Calculated properties

| formula | space group | system | method | remark | result |
|---|---|---|---|---|---|
| CaO$_{4}$Ti$_{2}$ | #63 | Hf at the Ca position, 1 in 6 | GFN1-xTB (tight binding) | - | density of states within about 0.4 eV of the Fermi level 0.918 states/eV per atom |
| AlO$_{4}$W | #65 | Re at the W position, 1 in 4 | N12 | - | net spin moment of the cell 0.998 μB |
| Au$_{8}$Ca$_{4}$O$_{15}$S | #1 | - | HSE | - | lattice constant a 6.629 Å; lattice constant b 6.707 Å; lattice constant c 8.663 Å |
| Fe3Ir | - | (100) film, about 8 Å thick ({0001} on the underlying hexagonal axes) | HSE | - | density of states within about 0.2 eV of the Fermi level 0.375 states/eV per atom; spin polarisation near the Fermi level -40.42 %; largest spin moment on one atom 3.323 μB |
| Au$_{2}$BaGaGe | #129 | - | PET-OMat-S (machine-learned potential) | - | volume 23.5 Å³ per atom |
| ordered HfS$_{1.6}$Se$_{0.4}$ | - | neutral missing Hf atom (next to 4 S and 2 Se) in a sheet, 30-atom cell | HSE12s | doubtful: the moment doesn't fit the electron count, so bands are partly filled on this k-mesh | calculated widest gap near the Fermi level 0.986 eV; calculated gap between filled and empty levels 0.000 eV; net spin moment of the cell 1 μB; largest spin moment on one atom 0.509 μB |
| BiSbSeTe$_{2}$ | - | Ge at the Sb position in a sheet, 1 in 7 | HSE | doubtful | electron affinity 5.28 eV |
| AsGeSe | #12 | ultrathin sheet, 1 layer | rVV10 | - | ionization potential 4.83 eV |
| PtSe$_{4}$Ti | #12 | ultrathin sheet, 1 layer | r²SCAN+rVV10+SOC | - | electron affinity 4.82 eV |
| uranyl fluoride | #166 | ultrathin sheet, 3 layers | r²SCAN+D3(BJ) | - | cleavage energy 0.21 J/m² |
| Au$_{3}$Cu$_{2}$Zr$_{3}$ | #189 | - | SevenNet-l3i5 (machine-learned potential) | doubtful: it relaxed to a cell whose proportions differ from the given one's by over 8% | lowest optical phonon at the zone centre (negative if imaginary) 52.88 cm⁻¹ |
| Au$_{2}$Ni$_{3}$Sn$_{2}$ | #166 | neutral Ni-on-Au antisite, 28-atom cell | r²SCAN+rVV10 | - | density of states within about 0.4 eV of the Fermi level 0.523 states/eV per atom |
| ordered SrSi$_{0.25}$Ge$_{0.75}$F | #6 | - | PET-MAD-S 1.6+D3(BJ) (machine-learned potential) | - | energy of formation -2.40 eV per atom |
| Pd3AgHg3 | C2/m | - | BEEF-vdW | - | volume 18.9 Å³ per atom |
| Pt5PdCu6 | P2/m | Co substituting for Pt (next to 8 Cu and 4 Pt), 1 in 10 | GGA-PBEsol | - | density of states within about 0.4 eV of the Fermi level 0.996 states/eV per atom; spin polarisation near the Fermi level -18.92 %; net spin moment of the cell 2.882 μB; largest spin moment on one atom 1.932 μB |
| MnNi$_{3}$S$_{4}$ | #215 | As at the S position, 1 in 16 | GGA-PBEsol | - | substitution energy 1.05 eV |
| A15 trimolybdenum silicide | #223 | Re at the Si position, 1 in 8 | r²SCAN | - | density of states within about 0.4 eV of the Fermi level 0.573 states/eV per atom |
| ordered In$_{0.8}$Ga$_{0.2}$Te | #71 | (010) slab, 6.1 Å film | HSE12s | doubtful: it includes the strain energy of another functional's geometry | surface energy 0.11 J/m² |
| Cd2HgO3 | Imm2 | (010) surface, 5.4 Å film | HISS+SOC | - | electron affinity 4.68 eV |
| ordered Zr$_{0.5}$Ti$_{0.5}$Fe | #123 | (110) slab, 8.5 Å film | HSE | - | work function 4.28 eV |
| ordered Mg$_{0.8}$Zn$_{0.2}$In | #2 | (100) slab, 10.1 Å film | r²SCAN+D3(BJ)-ATM | - | density of states within about 0.2 eV of the Fermi level 0.347 states/eV per atom |
| AsAuSn | #1 | neutral As-on-Au antisite, 36-atom cell | r²SCAN | - | mean outward shift of the defect site's first shell of neighbours 0.036 Å; largest shift of a host atom 0.179 Å |
| O$_{8}$Si$_{3}$Zn$_{2}$ | #12 | neutral native Si interstitial, 26-atom cell, from the pure elements | GGA-PBEsol | - | defect formation energy 3.39 eV |
| ordered K$_{0.5}$Na$_{0.5}$RuO$_{3}$ | #15 | - | HSE | not the ground state; doubtful | hole mass (harmonic mean over directions) 3.913 m_e |